Computed values

crystal	symmetry	functional	net magnetic moment [μB/atom]
Fe4Ni5	I4/mmm	r2SCAN	1.7